r2SCAN-D4/SMD//B3LYP-D4 gives neutral Sn–O bond hydrolysis in Sn(OH)3–OSn(OH)3 (SnO2 cluster model) in water (4 further explicit waters, in pure water, hydrolysis) (remark: this method missed its lab check; the change with temperature is unreliable; the metal has fewer neighbors than in many solids, so may react far more easily than its film; the metal may hold too few waters; ωB97M-V's barriers on metals are below measured ones; forms with a further bridge, which can be much lower, were left out) a log10 of the Eyring rate constant per bond (s⁻¹) in pure water at 80 °C of 6.7 and a log10 of the Eyring rate constant per bond (s⁻¹) in pure water at 160 °C of 7.7. r2SCAN on r2SCAN+rVV10 geometries gives a surface Mo atom (bonded to O and 10 Mo, and to O of the adsorbate; 1.1 Å below the adsorbate-free surface's top heavy atom) beside intact adsorbed CF3COOH on Mo(110) slab with a p(2×1) array of O adatoms in threefold-coordinated hollows (½ monolayer) (coverage 0.89 per nm²) (remark: at best metastable, as a reacted form is lower) a Bader charge on Mo in the ground state of 0.55 e and a Bader charge of Mo with the core hole (hole charge included) of 0.11 e. r2SCAN+rVV10//rev-vdW-DF2 predicts that the reaction Al(N(CH3)2)3Cl* → Al(N(CH3)2)2Cl* + N(CH3)2* on Al-terminated γ-TiAl(110) (remark: the same calculation in rev-vdW-DF2 missed its lab check; the slab's lower magnetic state isn't used) has an activation energy from the adsorbed reactant of 0.63 eV. DFT-r2SCAN gives a Ga atom (with a share of the trapped electrons; neighbours O at 1.87, 1.90 and 1.92 Å; nearest metal Zn at 2.51 Å; 1.81 Å from the defect) at an O vacancy (charge 0; the missing O was bonded to 1 In, 1 Ga and 1 Zn; nearest metals Zn at 1.6 Å, Ga at 1.8 Å, In at 2.5 Å, Zn at 2.6 Å and In at 3.1 Å) in a-InGaZnO4 at a low density of 5.24 g/cm³ (remark: a learned potential made the glass) a change in s-orbital occupation in the atomic sphere relative to the same atom in the defect-free structure of 0.09. LC-ωPBE-D3(BJ)/SMD//B3LYP-D4 with no outer waters and a literature proton hydration energy gives the aqueous half-reaction [Cu(C3H10N2)(H2O)3]²⁺ + e⁻ ⇌ [Cu(C3H10N2)(H2O)]⁺ + 2 H2O (ligand, in any protonation state: 1,3-diaminopropane) (remark: the same calculation in ωB97M-V/SMD missed its lab check; the method's mean absolute error on like measurements is 0.44 V; a structure keeps a stray imaginary mode) a standard reduction potential vs. SHE of 0.37 V. B3LYP-D4/C-PCM with no outer waters gives the [Ag(NH2OH)2(H2O)]⁺ cation in water (T-shaped, singlet, ligand bound by 2 amine N, protonated at O on N ×2; ligand, in any protonation state: hydroxylamine) a r(O–H) for the most positive H of 0.972 Å, an E_ZPE of 290.5 kJ/mol and a number of atoms coordinated to Ag of 3. transition-state theory on r2SCAN+rVV10 gives the reaction Si-C + H2 → Si-H + H-C of one molecule with one Si-C bond in amorphous SiBCN with 8 at.% H (Si28B24N54C8H10 model) (at one 1.96 Å bond picked as typical, with the attacked Si bonded to 3 N and 1 C, and the leaving C to 1 B and 3 Si at angles of 80°, 108° and 134° to the bond) (remark: not checked against measurements; the glass is a bond-switching model; other bonds change too; this glass's gap and easiest reactions may be those of defects; may be several orders of magnitude too high; no tunnelling or back reaction) a log10 of the first-order rate constant in s⁻¹ at 25 °C for a molecule adjacent to the bond of 10.5 and a log10 of the reaction rate per bond in s⁻¹ at 25 °C, in equilibrium with the gas at 1 bar of -42.5. RPBE-D3//r2SCAN+rVV10 gives W(NtBu)2(NMe2)2 adsorbed on fluorinated α-Al2O3(0001), with 15.3 bridging F per nm² (coverage 0.73 per nm², intact) (remark: not checked against measurements) an adsorption energy, negative when adsorption is favourable of -0.76 eV. r2SCAN on r2SCAN+rVV10 geometries predicts that an N atom (in a molecule with no bond to the surface; bonded to 2 H and C) of intact adsorbed aniline on am-SiO2 with a surface concentration of 4.1 Si-CH3 moieties per nm² (coverage 0.69 per nm²) (remark: one small patch, and a learned potential made the glass) has a Bader charge on N in the ground state of -1.28 e, a Bader charge of N with the core hole (hole charge included) of -1.28 e and a core-hole-induced increase in the adsorbate's Bader electron count (overestimates CT) of 0.08. r2SCAN-D4/SMD//B3LYP-D4 with no outer waters and a literature proton hydration energy predicts that the aqueous half-reaction [Fe(CN)(H2O)5]²⁺ + e⁻ ⇌ [Fe(CN)(H2O)5]⁺ (ligand, in any protonation state: cyanide) (remark: the same calculation in ωB97M-V/SMD missed its lab check; the method's mean absolute error on like measurements is 0.26 V) has a standard reduction potential vs. SHE of 1.05 V. PBE0-D3(BJ) gives the gas-phase reaction SbCl3(NMe3) → SbCl3 + NMe3 (remark: not checked against measurements) a BDE at 298 K of 60.2 kJ/mol and a ΔS of reaction at T = 298 K and p = 1 bar of 156 J/(mol K). transition-state theory with Eckart tunneling on ωB97M-V//ωB97X-D3(BJ) gives gas-phase ligand exchange between WOCl4 and AlH(CH3)2 to form WH(O)Cl3 and Al(CH3)2Cl (remark: not checked against measurements; in ωB97M-V at 300 °C it's limited by collisions, so only an upper bound; one step's saddle wasn't found in DFT; overstated, as the saddle lies below the reactants) a log10 k at 100 °C (high-pressure limit, k in cm³ molecule⁻¹ s⁻¹) of -9.5, a log10 k at 200 °C (high-pressure limit, k in cm³ molecule⁻¹ s⁻¹) of -9.5, a log10 k at 300 °C (high-pressure limit, k in cm³ molecule⁻¹ s⁻¹) of -9.4 and a log10 k at 400 °C (high-pressure limit, k in cm³ molecule⁻¹ s⁻¹) of -9.4.